Calculated properties

## GaAs, defect pair of Hf replacing Ga and a missing Ga atom, ground-state configuration along the migration path
r²SCAN results
remark: a rival form or path lies close; this method missed its lab check
relaxation volume (charge -2, Fermi level at the valence band top): -3.1 Å³
relaxation volume (charge -2, Fermi level at the conduction band bottom): -38.5 Å³

## cubic BAs (F-43m), Cu on B's site, in its lowest form at each charge
DD-r2SCAN results
remark: not checked against measurements
relaxation volume (charge -1, Fermi level at the valence band top): 11.2 Å³
relaxation volume (charge -1, Fermi level at the conduction band bottom): 12.2 Å³
slope of the formation energy with tensile biaxial strain in the (001) plane (charge -1, Fermi level at the valence band top, minimum over orientations): -235 meV/%
slope of the formation energy with tensile biaxial strain in the (001) plane (charge -1, Fermi level at the valence band top, maximum over orientations): -116 meV/%
slope of the formation energy with tensile strain under uniaxial stress along [110] (charge -1, Fermi level at the valence band top, minimum over orientations): -116 meV/%
slope of the formation energy with tensile strain under uniaxial stress along [110] (charge -1, Fermi level at the valence band top, maximum over orientations): -57 meV/%

## monoclinic HfO2 (P21/c), defect pair of S replacing O and Ti replacing Hf, lowest-energy configuration for each charge state
HSE results
remark: not checked against measurements
relaxation volume (charge -1, Fermi level at the valence band top): 6.7 Å³
relaxation volume (charge -1, Fermi level at the conduction band bottom): 6.6 Å³

## sphalerite (ZnS), Cl at an interstitial site, ground-state configuration along the migration path
GGA-PBEsol results
remark: not checked against measurements
relaxation volume (charge -1, Fermi level at the valence band top): 25.9 Å³
relaxation volume (charge -1, Fermi level at the conduction band bottom): 17.1 Å³

## GaN, defect pair of Be replacing Ga and Mn replacing Ga, lowest-energy configuration for each charge state
DD-r2SCAN results
remark: not checked against measurements
relaxation volume (charge +1, Fermi level at the valence band top): -6.9 Å³
relaxation volume (charge +1, Fermi level at the conduction band bottom): -0.9 Å³
slope of the formation energy with tensile biaxial strain in the (001) plane (charge +1, Fermi level at the valence band top): 168 meV/%
slope of the formation energy with tensile strain under uniaxial stress along [100] (charge +1, Fermi level at the valence band top, minimum over orientations): 50 meV/%
slope of the formation energy with tensile strain under uniaxial stress along [100] (charge +1, Fermi level at the valence band top, maximum over orientations): 60 meV/%

## 4H-SiC (P63mc), defect pair of Ti replacing Si and F at an interstitial site, lowest-energy configuration for each charge state
DD-r2SCAN results
remark: not checked against measurements
relaxation volume (charge -1, Fermi level at the valence band top): 14.0 Å³
relaxation volume (charge -1, Fermi level at the conduction band bottom): 13.6 Å³
slope of the formation energy with tensile biaxial strain in the (001) plane (charge -1, Fermi level at the valence band top): -345 meV/%
slope of the formation energy with tensile strain under uniaxial stress along [100] (charge -1, Fermi level at the valence band top, minimum over orientations): -142 meV/%
slope of the formation energy with tensile strain under uniaxial stress along [100] (charge -1, Fermi level at the valence band top, maximum over orientations): -130 meV/%

## Si, defect pair of a substitutional Al atom and a substitutional Pt atom, lowest-energy configuration for each charge state
r²SCAN results
remark: the spin is unsure
relaxation volume (charge -1, Fermi level at the valence band top): 2.2 Å³
relaxation volume (charge -1, Fermi level at the conduction band bottom): 5.1 Å³
slope of the formation energy with tensile biaxial strain in the (001) plane (charge -1, Fermi level at the valence band top, minimum over orientations): -92 meV/%
slope of the formation energy with tensile biaxial strain in the (001) plane (charge -1, Fermi level at the valence band top, maximum over orientations): 20 meV/%
slope of the formation energy with tensile strain under uniaxial stress along [110] (charge -1, Fermi level at the valence band top, minimum over orientations): -138 meV/%
slope of the formation energy with tensile strain under uniaxial stress along [110] (charge -1, Fermi level at the valence band top, maximum over orientations): 52 meV/%

## Al (Fm-3m), defect pair of H at an interstitial site and a vacancy
r²SCAN results
relaxation volume (216-site supercell): -1.9 Å³
distance from the defect atom to the nearest Al atom: 1.83 Å
distance from the H defect atom to the center of the vacant site: 1.56 Å

## α-Al2O3, defect pair of La replacing Al and Zn replacing Al, lowest-energy configuration for each charge state
DD-r2SCAN results
remark: not checked against measurements
relaxation volume (charge -1, Fermi level at the valence band top): 22.8 Å³
relaxation volume (charge -1, Fermi level at the conduction band bottom): 14.8 Å³
slope of the formation energy with tensile biaxial strain in the (001) plane (charge -1, Fermi level at the valence band top): -900 meV/%
slope of the formation energy with tensile strain under uniaxial stress along [100] (charge -1, Fermi level at the valence band top, minimum over orientations): -346 meV/%
slope of the formation energy with tensile strain under uniaxial stress along [100] (charge -1, Fermi level at the valence band top, maximum over orientations): -295 meV/%

## sinoite (Si2N2O), defect pair of P replacing Si and P replacing Si, lowest-energy configuration for each charge state
HSE results
remark: the pair may not be bound; not checked against measurements
relaxation volume (charge +2, Fermi level at the valence band top): -15.0 Å³
relaxation volume (charge +2, Fermi level at the conduction band bottom): 3.5 Å³
slope of the formation energy with tensile biaxial strain in the (001) plane (charge +2, Fermi level at the valence band top): 238 meV/%
slope of the formation energy with tensile strain under uniaxial stress along [100] (charge +2, Fermi level at the valence band top): 112 meV/%

## cassiterite (SnO2), defect pair of Al replacing Sn and Al replacing Sn, lowest-energy configuration for each charge state
DD-r2SCAN results
remark: the pair may not be bound; not checked against measurements
relaxation volume (charge -2, Fermi level at the valence band top): -13.5 Å³
relaxation volume (charge -2, Fermi level at the conduction band bottom): -30.7 Å³
slope of the formation energy with tensile biaxial strain in the (001) plane (charge -2, Fermi level at the valence band top): 154 meV/%
slope of the formation energy with tensile strain under uniaxial stress along [100] (charge -2, Fermi level at the valence band top): 31 meV/%

## AlN, defect pair of Be replacing Al and Be replacing Al, lowest-energy configuration for each charge state
DD-r2SCAN results
remark: the pair may not be bound; not checked against measurements
relaxation volume (charge -2, Fermi level at the valence band top): -6.9 Å³
relaxation volume (charge -2, Fermi level at the conduction band bottom): -20.9 Å³
slope of the formation energy with tensile biaxial strain in the (001) plane (charge -2, Fermi level at the valence band top): -81 meV/%
slope of the formation energy with tensile strain under uniaxial stress along [100] (charge -2, Fermi level at the valence band top, minimum over orientations): -34 meV/%
slope of the formation energy with tensile strain under uniaxial stress along [100] (charge -2, Fermi level at the valence band top, maximum over orientations): -26 meV/%

## TiAl3 (I4/mmm), I bound to the Ti vacancy, I coordinated by 3 Ti and 9 Al, one Al displaced from its lattice site onto the Ti sublattice
r²SCAN results
remark: rough, from a coarse k-mesh
relaxation volume: 11.9 Å³

## zinc-blende GaSb (F-43m), Si on Sb's site next to interstitial H, in its lowest form at each charge
DD-r2SCAN results
remark: not checked against measurements
relaxation volume (charge 0): -2.5 Å³
slope of the formation energy with tensile biaxial strain in the (001) plane (charge 0): 10 meV/%
slope of the formation energy with tensile strain under uniaxial stress along [110] (charge 0, minimum over orientations): -5 meV/%
slope of the formation energy with tensile strain under uniaxial stress along [110] (charge 0, maximum over orientations): 14 meV/%

## Ge, defect pair of a substitutional In atom and a vacancy, lowest-energy configuration for each charge state
HSE results
relaxation volume (charge -2, Fermi level at the valence band top): -14.4 Å³
relaxation volume (charge -2, Fermi level at the conduction band bottom): -30.6 Å³
slope of the formation energy with tensile biaxial strain in the (001) plane (charge -2, Fermi level at the valence band top, minimum over orientations): 64 meV/%
slope of the formation energy with tensile biaxial strain in the (001) plane (charge -2, Fermi level at the valence band top, maximum over orientations): 95 meV/%
slope of the formation energy with tensile strain under uniaxial stress along [110] (charge -2, Fermi level at the valence band top, minimum over orientations): -51 meV/%
slope of the formation energy with tensile strain under uniaxial stress along [110] (charge -2, Fermi level at the valence band top, maximum over orientations): 113 meV/%

## diamond (C), substitutional Mo atom, lowest-energy configuration for each charge state
DD-r2SCAN results
relaxation volume (charge 0): 14.3 Å³
slope of the formation energy with tensile biaxial strain in the (001) plane (charge 0): -745 meV/%
slope of the formation energy with tensile strain under uniaxial stress along [110] (charge 0): -369 meV/%